Simulation summary

polar orthorhombic (Pca21) ZrO2 with Ce on 12.5% of the cation sites ((111) film at 0% biaxial strain, one quasi-random Zr28Ce4O64 cell, uniform polarization reversal through the tetragonal structure) was studied in HSE06 on r2SCAN+rVV10 geometries, where its computed band gap (at the transition state) equals 4.01 eV.
Within RPBE, an ordered alloy with Rh on 1 of 16 Ru sites in Ru (P63/mmc) (neutral Ru15Rh cell of symmetry P-6m2, in tension along [0001], other stresses relaxed) (remark: not checked against measurements; earlier instabilities weren't tested; the pure host has one before its peak) is found to have an ideal tensile strength (first peak of the true stress) of 36.1 GPa, an engineering tensile strain at the peak stress of 11.1 % and a change in the ideal tensile strength from the pure host's of -9.3 %.
*MoOCl$_3$ → *MoOCl$_2$ + *Cl on CH$_3$*-precovered Mo(110), 7.1 CH$_3$* nm⁻² (1.12 nm² cell) was studied in rev-vdW-DF2 (remark: the barrier may be too high, as the path starts above the reactants' lowest state; the saddle has no imaginary mode on a rigid slab; the layer rearranges into a higher form than its reference, and a lower one may exist; an earlier saddle may be higher), where its Mo-Cl distance in the transition state (breaking bond) equals 3.36 Å, its net Bader charge on the adsorbate in the transition state equals -1.74 e and its zero-point correction to the forward barrier equals -0.01 eV.
Within r2SCAN + T-matrix and Boltzmann transport, a tungsten atom occupying a gallium lattice site (WGa) in α-Ga$_2$O$_3$ (R$\bar{3}$c) (charge +3, no free-carrier scattering, 1e20 defects/cm³, averaged over directions) (remark: this method missed its lab check on dopants that give free carriers) is found to have a lattice thermal conductivity at 300 K (with only the defect's mass change) of 14.0 W/(m K).
Within r2SCAN+rVV10, SiH3(NMe2) adsorbed on α-cristobalite SiO2(101) with 4.9 OCH3 per nm² (coverage 0.61 per nm², intact) (remark: at best metastable, as a reacted form is lower in r2SCAN+rVV10) is found to have a deformation energy of the surface of 0.09 eV, a deformation energy of the adsorbate of 0.01 eV, an interaction energy of the deformed adsorbate and surface of -0.53 eV and a nonlocal dispersion term of the adsorption energy of -0.31 eV.
the intermediate in the aqueous cleavage of the Ge-O bond of Ge(GeH3)(OH)2-OGeH3 (a cluster model of germanium's native oxide) by F⁻ (3 further explicit waters, etchant at 1 mol/L, associative path; at this point: adduct) was studied in B3LYP-D4/C-PCM, where its Ge-O distance (bond to the leaving group) equals 1.907 Å, its Ge-F distance (new bond) equals 1.979 Å and its angle between the new bond and the bond to the leaving group equals 175 degrees.
Within r²SCAN, the phosphorus-phosphorus pair (PIn–PIn) in ZB InP (in its lowest form at each charge) is found to have a lowest principal value of the elastic dipole (positive if it expands the crystal) (charge +2, Fermi level at the valence band top) of -18.1 eV, a middle principal value of the elastic dipole (positive if it expands the crystal) (charge +2, Fermi level at the valence band top) of -17.4 eV and a highest principal value of the elastic dipole (positive if it expands the crystal) (charge +2, Fermi level at the valence band top) of 1.0 eV.
A surface Ga atom (bonded to 3 As, and to S of the adsorbate; 0.4 Å below the adsorbate-free surface's top heavy atom) beside intact adsorbed H2S on bare GaAs(110) (coverage 0.74 per nm²) was studied in r2SCAN ΔSCF on r2SCAN+rVV10 geometries (remark: its lab check passed, but had no case like this; its calibration, in a metal, may not carry over), where its core-level Ga 2p3/2 binding energy (from the vacuum level of the adsorbate-free surface, calibrated to one measured line) equals 1121.93 eV.
A tin atom occupying a lanthanum lattice site (SnLa) in hexagonal La$_2$O$_3$ (P$\bar{3}$m1) (charge -2, spin 1/2, about C1 symmetry, nucleus: La with 7 O at 2.32 to 2.81 Å, 4.03 Å from the atom with the most spin, mean of 2 alike) was studied in r2SCAN on HSE06 geometries (remark: this charge is never the stable one), where its net spin on the atom (in its Voronoi cell) equals 0.006 electrons.
Within PBEsol on r2SCAN+rVV10 geometries, a free-standing (101) film of 8 cation layers cut from polar orthorhombic (Pca21) HfO2 (polar axis c, with 1 × (F⁻ added on the positive face and H⁺ added on the negative face) per 36 Å² cell) (remark: not checked against measurements; the bare film is only metastable) is found to have an energy change from the bare film (per pair of charges put on the faces, taking up HF, negative if favorable) of -3.679 eV.
Within GGA-PBEsol, anti-site disordering in CoAl (Pm$\bar{3}$m) (long-range order parameter 0.00, where 1 is ordered and 0 random, begun with parallel moments) (remark: the lattice partly rebuilt itself on relaxing; a cell changed shape, which a film might not allow) is found to have a density of states at the Fermi level of 0.83 states/(eV atom) and an energy above the perfect crystal of 0.367 eV/atom.
Within r²SCAN, an O atom (bonded to 1 In and 2 Ga at 1.84 to 2.18 Å) in non-crystalline In–Ga–Zn oxide with [In]:[Ga]:[Zn] = 2:3:1 (defect-free, quenched sample 7) (remark: such values missed their lab check; a learned potential made the glass) is found to have a quadrupole coupling C_Q of ¹⁷O of 5.78 MHz and a field-gradient asymmetry η of 0.25.
Within HSE06, a missing O atom near the SiO$_2$-on-4H-SiC interface on the polar faces (model 3) (3.2 Å into the amorphous SiO2 from interface 1, the Si face, (0001), of 4H-SiC against SiO2, at a site bonded to 2 Si) (remark: one site in one model; this method missed its lab check; includes rebonding) is found to have a mass-weighted displacement ΔQ between the charge states (+2/0) of 9.2 amu^½ Å.
Within harmonic transition-state theory on RPBE//rev-vdW-DF2, the reaction Rh(CH2CHCH2)(CO)* → Rh(CO)* + CH2CHCH2* on Rh(100) is found to have a log10 of the forward rate constant in s⁻¹ (200 °C) of 10.8, a log10 of the forward rate constant in s⁻¹ (300 °C) of 11.1, a log10 of the forward rate constant in s⁻¹ (400 °C) of 11.4 and a log10 of the backward rate constant in s⁻¹ (300 °C, per site at unit coverages) of 11.4.
Within r2SCAN+rVV10, Ruddlesden-Popper Sr4Ti3O10 with 2 Ba for Sr in 2 formula units (lowest arrangement found, stress-free, space group Cm) (remark: not checked against measurements) is found to have a mean bond length of Sr of 2.689 Å, a shortest bond of Sr of 2.463 Å, an effective coordination number of Sr of 9.7, a largest displacement of Sr from its ideal site of 0.05 Å, a mean bond length of Ba of 2.812 Å and a shortest bond of Ba of 2.767 Å.
AlAs (F-43m) with Se on 1.56% of the As sites (3.4×10²⁰ cm⁻³) (periodic array of neutral dopants, at the undoped r2SCAN lattice, no spin-orbit coupling) was studied in LAK on r2SCAN geometries (remark: not checked against measurements), where its band velocity relative to the undoped band's (corrected for the array's band folding, at the Fermi surface) equals 1, its spectral weight kept by the unfolded band (at the Fermi surface) equals 96 %, its share of the band on Se (at the Fermi surface) equals 2.1 % and its share of the band on the replaced atom before doping (at the Fermi surface) equals 0.7 %.
an extra N atom in amorphous W4N (in one cell, at the most stable site, with nearby atoms W 2.03, W 2.03, W 2.04, W 2.23, W 2.31 Å away) was studied in r²SCAN (remark: a learned potential made the glass), where its Bader charge of N equals -1.48 e, its rough partial volume of N equals 6.8 Å³ and its largest displacement of a host atom (one of N) equals 1.31 Å.
Within RPBE on rescaled r2SCAN geometries, a freestanding 0.43-nm-thick (10$\bar{1}$0)-oriented thin film of Cu$_2$Al$_3$ (P$\bar{3}$m1) (4 atomic layers, both faces Al-terminated, 300 K, current along [1-210]) (remark: not checked against measurements) is found to have a ballistic conductance per width (Fermi level shifted by -0.2 eV) of 6.80 G₀/nm, a ballistic conductance per width (Fermi level shifted by -0.1 eV) of 6.76 G₀/nm, a ballistic conductance per width (Fermi level shifted by +0.1 eV) of 6.20 G₀/nm and a ballistic conductance per width (Fermi level shifted by +0.2 eV) of 5.16 G₀/nm.
Within r2SCAN+rVV10, rutile TiO$_2$ with 1 Ti replaced by Mg and 1 by W in a supercell of 16 formula units (lowest arrangement found, stress-free, space group Fmm2, the ideal rutile cell's axes a ≤ b) (remark: not checked against measurements; functionals disagree on how polar it is; undoped rutile TiO2 comes out much too soft; includes local shifts around the defects) is found to have a mean polar displacement of Ti along a of 0.000 Å, a mean polar displacement of Ti along b of 0.000 Å and a mean polar displacement of Ti along c of 0.002 Å.
A Ga atom (bonded to 4 O; 2.96 Å from the defect) at interstitial H (charge -1; as H on metal; nearest metals Zn at 1.6 Å, Zn at 1.7 Å, Zn at 2.8 Å, Ga at 3.0 Å and Zn at 3.1 Å) in a-GaZnO (Ga:Zn = 2:1) was studied in r²SCAN (remark: not checked against measurements; a learned potential made the glass; usually not the lowest form at this charge; without the cell's charged background, about 0.2 eV higher per unit of positive charge; with the core hole its sign may differ), where its initial-state Ga 1s binding-energy shift (relative to its element's mean in the defect-free film) equals -0.02 eV and its initial-state Ga 1s binding-energy shift (relative to the same atom without the defect) equals 0.05 eV.
La on Hf's site next to interstitial H in HfSiO4 (I41/amd) (charge +2, spin 1, about C1 symmetry, nucleus: La with 8 O at 2.33 to 2.47 Å and 1 H at 2.65 Å, part of the defect, 4.78 Å from the atom with the most spin) was studied in PBEsol on HSE06 geometries (remark: the defect's images may have set the spin's place; the isotropic part lacks core polarization), where its isotropic ¹³⁹La hyperfine coupling a equals 19.5 MHz and its axial ¹³⁹La hyperfine coupling b (A∥ = a + 2b) equals -5.96 MHz.
Sodium in an interstitial position (Na$_{\mathrm{i}}$) in rhombohedral Bi$_2$Te$_3$ (R$\bar{3}$m) was studied in r2SCAN+rVV10, where its Bader charge of the Na atom (defect charge +1) equals 0.82 e.
Within HSE06, the fluorine-fluorine pair (FN–FN) in hexagonal GaN (charge +1, spin 1/2, about C1 symmetry, nucleus: Ga with 3 N at 1.95 to 1.99 Å, with the most spin) (remark: this charge is never the stable one) is found to have a quadrupole coupling eQVzz/h of ⁶⁹Ga of 23.4 MHz, a field-gradient asymmetry η of 0.74, a net spin on the atom (in its Voronoi cell) of 0.223 electrons, a net s spin on the atom (in its PAW sphere) of 0.057 electrons, a net p spin on the atom (in its PAW sphere) of 0.077 electrons and a net d spin on the atom (in its PAW sphere) of 0.005 electrons.
Within HSE06 on r2SCAN geometries, an O atom (bonded to 1 In, 2 Ga and 1 Zn; 2.83 Å from the defect) at an O vacancy holding one H (charge -1; as H on metal; the missing O was bonded to 1 In and 2 Zn; nearest metals Zn at 1.6 Å, Zn at 1.8 Å, In at 1.8 Å, Zn at 2.8 Å and In at 2.9 Å) in non-crystalline In–Ga–Zn oxide with [In]:[Ga]:[Zn] = 1:1:4 (remark: such values missed their lab check; a learned potential made the glass; metals trap two of the electrons, and in HSE06 such forms are almost never as stable as charge +1) is found to have a quadrupole coupling C_Q of ¹⁷O of 3.48 MHz.